With ωB97X-D3(BJ), we obtain for gaseous ReBr3⁻ (sextet, anion of: rhenium tribromide) a zero-point energy of 0.042 eV.
Calculations on the reaction Ni(Me-amd)* → Ni* + Me-amd* on Ni-terminated δ-Ni2Si(100) (axes b < a < c) (Me-amd: N,N'-dimethylacetamidinate) with rev-vdW-DF2 yield a Ni-N distance in the transition state (breaking bond) of 2.76 Å, a magnitude of the transition state's imaginary frequency (rigid slab) of 86 cm-1, a net Bader charge on the adsorbate in the transition state of -0.46 e and a zero-point correction to the forward barrier of -0.02 eV.
With scalar-relativistic r2SCAN, we obtain for a free pair of neutral boron and sodium atoms (lowest state found, repulsive part of V(R), classical collision of moving B with stationary Na, lab-frame projectile energy) (remark: not checked against measurements) a nuclear stopping cross section (at 147 eV) of 91.3 eV Å², a nuclear stopping cross section (at 441 eV) of 138 eV Å², a nuclear stopping cross section (at 1470 eV) of 174 eV Å² and a nuclear stopping cross section (at 4411 eV) of 168 eV Å².
Calculations on the reaction Mo(PhEt)2 → Mo(PhEt)* + PhEt* (Mo(PhEt)2 = bis(ethylbenzene)molybdenum) at a full inhibitor layer of acetylacetone (enol) (bound by Hacac → C5H7O2* + ½ H2; 3.4 per nm²) on bare TiN(100) (1.78 nm² cell) with r2SCAN+rVV10 (remark: not checked against measurements; a surface atom is drawn up, over an unknown barrier; from a constrained structure, not a true saddle) yield a transition-state energy (relative to the separated reactants) of 7.28 eV, an activation barrier (from the adsorbed state) of 7.95 eV and a shift of the transition-state energy by the inhibitor (inhibited less uninhibited surface, each at its best site) of 7.30 eV.
Calculations on an In atom (neighbours O at 2.03, 2.03, 2.08 and 2.12 Å; nearest metal Zn at 3.13 Å; 2.14 Å from the defect) at an O vacancy (charge +1; the missing O was bonded to 1 In and 3 Zn; nearest metals Zn at 1.7 Å, Zn at 1.9 Å, In at 2.1 Å, Zn at 2.5 Å and Ga at 3.6 Å) in a-InGaZnO (In:Ga:Zn = 1:1:4) with LAK on r2SCAN geometries (remark: not checked against measurements; a learned potential made the glass; it may ionize in a larger cell; the isotropic part lacks core polarization; this form is never the stable one in HSE06) yield an isotropic ¹¹⁵In hyperfine coupling of 320 MHz, a principal ¹¹⁵In hyperfine value (smallest in size) of 294 MHz, a principal ¹¹⁵In hyperfine value (middle in size) of 299 MHz and a principal ¹¹⁵In hyperfine value (largest in size) of 369 MHz.
Calculations on SiH₃ adsorbed on the Mo(110) surface precovered with 10.7 × 10^14 O atoms/cm² (slab area 1.12 × 10⁻¹⁴ cm² per cell) with rev-vdW-DF2 (remark: this method missed its lab check on clean surfaces; the layer rearranges into a higher form than its reference, and a lower one may exist; an adsorbed state may be short-lived; the layer has a lower arrangement that the search missed) yield a formation energy (against SiH4(g) and H2(g)) of -1.26 eV and a change in adsorption energy from the clean surface (positive if weaker) of 0.85 eV.
Calculations on B₂H₆/Si(100)-(2×1)-H (one H bonded to each dimer atom) (undissociated, 0.85 molecules/nm²) with HSE06-D3//r2SCAN+rVV10 (remark: not checked against measurements) yield an adsorption energy (negative if bound) of -0.26 eV.
Calculations on the surface reaction BH₃(ads) + Cl(ads) → BH₂(ads) + HCl(ads) on Rh(111) bearing 4.0 preadsorbed Cl per nm² (slab area 1.01 × 10⁻¹⁴ cm² per cell) with r2SCAN+rVV10//rev-vdW-DF2 (remark: not checked against measurements; an adsorbed state may be short-lived; the slab's lower magnetic state isn't used) yield a reaction energy (each species adsorbed separately) of 1.09 eV.
With CCSD(T)//ωB97X-D3(BJ), we obtain for gaseous GaH2(NEtMe) (name: (ethylmethylamido)dihydridogallium) (remark: not checked against measurements; the ion is at best metastable) an adiabatic electron affinity of -0.03 eV and an anion vertical detachment energy of 0.72 eV.
With PBE0-D3(BJ), we obtain for gaseous Mn(allyl)2 (remark: a ground state's spin is unsure) an energy of the sextet relative to the quartet of 3.1 kJ/mol.
With r2SCAN+rVV10, we obtain for polar orthorhombic (Pca21) HfO2 with Sm on 12.5% of the cation sites and compensating vacancies on 3.12% of the O sites (stress-free, one quasi-random Hf28Sm4O62 cell) (remark: not checked against measurements) a lattice constant a of 5.264 Å, a lattice constant b of 5.071 Å and a lattice constant c of 5.127 Å.
Calculations on an In atom (neighbours O at 2.13, 2.13, 2.20, 2.24, 2.25 and 2.26 Å; nearest metal Zn at 2.92 Å; 3.12 Å from the defect) at interstitial H (charge 0; as H on metal; nearest metals In at 2.4 Å, Zn at 2.7 Å, Zn at 2.8 Å, Zn at 3.0 Å and In at 3.1 Å) in amorphous In-Ga-Zn oxide (In:Ga:Zn = 3:1:2) with r2SCAN (remark: a learned potential made the glass; the structure isn't a minimum in HSE06; this form is never the stable one in HSE06) yield a net s spin on the atom (in its PAW sphere) of -0.001 electrons, a net p spin on the atom (in its PAW sphere) of -0.001 electrons and a net d spin on the atom (in its PAW sphere) of 0.000 electrons.
Calculations on the aqueous equilibrium [In(H2O)6]³⁺ + CH2N5⁻ ⇌ [In(CH3N5)(OH)(H2O)4]²⁺ + H2O (ligand, in any protonation state: 5-aminotetrazolate) with DLPNO-CCSD(T)/CBS//B3LYP-D4 plus ωB97M-V/SMD solvation with no outer waters (remark: the same calculation in ωB97M-V/SMD missed its lab check; the method's mean absolute error on like measurements is 9.5 log units) yield a log10 of the binding constant at 25 °C of 11.4.
With r2SCAN-D4/SMD//B3LYP-D4, we obtain for the Si–O bond-breaking reaction between the F⁻ ion and Si(OH)₂F-OH under aqueous conditions (3 extra explicit H2O, [etchant] = 1 M, associative alternative to the lowest pathway found) (remark: this method missed its lab check) a Gibbs energy barrier at 25 °C (largest rise from the reactants or any minimum reached first) of 68.0 kJ/mol.
With r2SCAN+rVV10, we obtain for (cyclopentadienyl)tris(dimethylamido)hafnium adsorbed on a full inhibitor layer of pyrrole (bound by pyrrole → C4H4N* + ½ H2; 4.7 per nm²) on clean W(110) surface (1.48 nm² of surface per supercell) (remark: not checked against measurements) a molecular adsorption energy (negative if bound) of -1.06 eV.
With optB88-vdW//rev-vdW-DF2, we obtain for Ni(dmap)2 adsorbed on Ni(111) (dmap: 1-dimethylamino-2-propoxide) (remark: the same calculation in rev-vdW-DF2 missed its lab check) an adsorption energy (negative if bound) of -2.53 eV and a formation energy (against Ni(s), CH4(g), H2O(g), NH3(g) and H2(g)) of 7.03 eV.
With PBEsol ΔSCF on r2SCAN geometries, we obtain for Mg on Si's site next to S on O's site in alpha-quartz SiO2 in P3221 (charge 0, atom: O with 1 Si at 1.68 Å, 1 S at 1.74 Å and 1 Mg at 2.06 Å, 1.3 Å from the defect) (remark: such values missed their lab check) a core-level O 1s binding-energy shift (relative to the perfect crystal) of 0.70 eV.
With rev-vdW-DF2, we obtain for the surface reaction BN(ads) → B(ads) + N(ads) on Al-terminated RuAl(100) (remark: not checked against measurements) a reaction energy (each species adsorbed separately) of 1.43 eV.
With ωB97M-V//ωB97X-D3(BJ), we obtain for the reaction RuOF(g) + e⁻ → RuF⁺(g) + O⁻(g) + e⁻ (remark: not checked against measurements; unsure, as CCSD(T) disagrees; a ground state's spin is unsure) a thermochemical threshold energy at 0 K of 11.74 eV.
Calculations on N on Si's site in β-Si3N4 in P63/m (charge -2, spin 1/2, about C1 symmetry, nucleus: N with 1 N at 1.43 Å and 2 Si at 1.73 to 1.78 Å, 1.43 Å from the atom with the most spin) with r2SCAN on HSE06 geometries yield a quadrupole coupling eQVzz/h of ¹⁴N of 4.20 MHz and a net spin on the atom (in its Voronoi cell) of 0.066 electrons.
Calculations on a free-standing (100) slab, 1.1 nm thick, of CoSi (cobalt silicide) in P2₁3, no. 198 (thickness 20 atomic layers, each face terminated by Co and Si and cut 0.87 Å above the subsurface Co/Si layer, ordered O adatoms on the top face only, areal density 5.2 nm⁻²) with PBEsol on rescaled r2SCAN geometries (remark: not checked against measurements) yield an adsorption energy per O atom (against ½ O2, negative if bound, without zero-point energy) of -2.72 eV.
With r2SCAN, we obtain for zirconium incorporated on the hafnium sublattice adjacent to the oxygen self-interstitial in baddeleyite-type HfO₂ (charge 0, at a 3-fold site of O, C1 symmetry, local vibrational mode: the only one, mainly a stretch of O-O) a share of the mode's kinetic energy (on an O 1.48 Å from the defect's O) of 0.50 and a share of the mode's kinetic energy (on the defect's O) of 0.49.
With LAK on r2SCAN geometries, we obtain for an In atom (neighbours O at 2.08, 2.15, 2.18 and 2.38 Å; nearest metal Ga at 2.99 Å; 1.13 Å from the defect) with the most spin in its sphere at an O vacancy (charge +1; the missing O was bonded to 2 In and 1 Ga; nearest metals In at 1.1 Å, In at 2.4 Å, Ga at 2.9 Å, Ga at 3.3 Å and Zn at 3.7 Å) in amorphous InGaZnO4 (cooled at 270 K/ps) (remark: not checked against measurements; a learned potential made the glass; the structure isn't a minimum in HSE06; the isotropic part lacks core polarization; this form is never the stable one in HSE06) an isotropic ¹¹⁵In hyperfine coupling of 3016 MHz, a principal ¹¹⁵In hyperfine value (smallest in size) of 2950 MHz, a principal ¹¹⁵In hyperfine value (middle in size) of 2956 MHz and a principal ¹¹⁵In hyperfine value (largest in size) of 3143 MHz.
Calculations on a Zn atom (neighbours O at 1.96, 2.01 and 2.06 Å; nearest metal Zn at 2.77 Å; 3.25 Å from the defect) with the most spin in its sphere at an O vacancy holding one H (charge 0; as H on metal; the missing O was bonded to 4 Zn; nearest metals Zn at 1.8 Å, Zn at 1.8 Å, Zn at 2.2 Å, Zn at 2.7 Å and Zn at 3.3 Å) in amorphous Ga-Zn oxide (Ga:Zn = 1:5) with r2SCAN (remark: a learned potential made the glass; it may ionize in a larger cell; this form is never the stable one in HSE06) yield a net s spin on the atom (in its PAW sphere) of 0.084 electrons, a net p spin on the atom (in its PAW sphere) of 0.059 electrons and a net d spin on the atom (in its PAW sphere) of 0.004 electrons.